Calculated properties

## RuCo5 (P2/m)
DFT-r2SCAN results
DOS near EF (about ±0.2 eV): 0.729 states/eV per atom
spin polarization near EF: -40.79 %
largest single-site spin moment (m_max): 1.968 μB

## trigonal Cu2Ag (#164)
PBEsol+D3(BJ) results
DOS near EF (about ±0.2 eV): 0.296 states/eV per atom
average band velocity magnitude at EF: 11.03 10⁵ m/s

## (10-10)-oriented NiAs-type CuSn surface, 14.1 Å film
DFT-PBE results
DOS near EF (about ±0.2 eV): 0.413 states/eV per atom

## rhombohedral Al3Cu2 (#166)
r²SCAN+D3(BJ) results
DOS near EF (about ±0.2 eV): 0.300 states/eV per atom

## rock-salt ZrN (Fm-3m), (110) surface, 6.5 Å film
DFT-PBEsol results
DOS near EF (about ±0.2 eV): 0.461 states/eV per atom

## (100)-oriented tetragonal PdIrGe surface (#129), 3.8 Å film
RPBE results
DOS near EF (about ±0.2 eV): 0.844 states/eV per atom

## CsCl-type RhMn
PW91 results
DOS near EF (about ±0.2 eV): 0.756 states/eV per atom
average band velocity magnitude at EF: 4.089 10⁵ m/s
spin polarization near EF: 79.47 %
largest single-site spin moment (m_max): 3.442 μB
lab value: RhMn (tetragonal CuAu (L1_0) type, P4/mmm): ordered moment 2.3 μB (for Mn, 77 K, neutron diffraction)

## Zr2CN (R-3m), (11-20) surface, 4.9 Å film
DFT-PBEsol results
DOS near EF (about ±0.2 eV): 0.411 states/eV per atom

## (010)-oriented orthorhombic Al2Ti surface (#65), 12.0 Å film
DFT (LDA) results
DOS near EF (about ±0.2 eV): 0.458 states/eV per atom

## TaNb2C3 (Immm), (010) surface, 6.7 Å film
DFT-PBE results
remark: doubtful: the k-mesh, or the interpolation on it, may be too coarse
DOS near EF (about ±0.2 eV): 0.409 states/eV per atom

## monoclinic WTaS4 (#6)
rev-vdW-DF2 results
DOS near EF (about ±0.2 eV): 0.430 states/eV per atom

## (100)-oriented tetragonal Al4Ba surface (#139), 6.8 Å film
DFT-PBE results
DOS near EF (about ±0.2 eV): 0.637 states/eV per atom

## Fe2B (I4/mcm), (101) surface, 4.8 Å film
DFT-r2SCAN results
DOS near EF (about ±0.2 eV): 0.432 states/eV per atom
spin polarization near EF: -3.91 %
largest single-site spin moment (m_max): 2.693 μB

## (0001)-oriented hexagonal Pt2Si3 surface (#194), 12.0 Å film
rSCAN results
DOS near EF (about ±0.2 eV): 0.286 states/eV per atom

## (010)-oriented orthorhombic TiTaO4 surface (#65), 13.6 Å film
DFT (LDA) results
DOS near EF (about ±0.2 eV): 0.520 states/eV per atom
spin polarization near EF: 38.94 %
largest single-site spin moment (m_max): 0.486 μB

## NiFe4, (001) slab, about 7 Å thick, with Ru for the outermost Fe
DFT-PBE results
DOS near EF (about ±0.2 eV): 1.652 states/eV per atom
spin polarization near EF: -13.50 %
largest single-site spin moment (m_max): 2.402 μB

## (100)-oriented tetragonal sodium iron arsenide surface (#129), 3.9 Å film
WC results
remark: doubtful
DOS near EF (about ±0.2 eV): 1.329 states/eV per atom

## (100)-oriented monoclinic tungsten diarsenide surface (#12), 16.0 Å film
DFT-r2SCAN results
DOS near EF (about ±0.2 eV): 0.543 states/eV per atom

## (10-10)-oriented trigonal niobium subcarbide surface (#164), 10.8 Å film
DFT-PBEsol results
DOS near EF (about ±0.2 eV): 0.688 states/eV per atom

## tetragonal ZnPdZr2 (#123)
DFT-PBEsol results
DOS near EF (about ±0.2 eV): 0.820 states/eV per atom
average band velocity magnitude at EF: 3.506 10⁵ m/s

## tetragonal TiYGe (#129)
revPBE results
DOS near EF (about ±0.2 eV): 1.045 states/eV per atom

## HfMoN2 (P-6m2), (11-20) surface, 7.4 Å film
DFT-r2SCAN results
DOS near EF (about ±0.2 eV): 0.635 states/eV per atom

## Ni2Ge (Pnma), (010) surface, 5.7 Å film
DFT-r2SCAN results
DOS near EF (about ±0.2 eV): 0.632 states/eV per atom

## trigonal SnGe (#156)
DFT-PBEsol results
DOS near EF (about ±0.2 eV): 0.148 states/eV per atom